Computed values

Within r²SCAN+D3(BJ)-ATM, Ti2W3O12 (titanium tungsten oxide) [Pbcn] is found to have an electronic density of states near the Fermi level (within about 0.4 eV) of 0.284 states/eV per atom, a spin polarization near EF of 85.28 % and a maximum local spin moment of 0.590 Bohr magnetons.